First-principles data

Task: estimate the DFT-HSE06 result for CaAl2Si2-type BaMg2As2.
Answer: magnetic moment per atom 0.00 μB/atom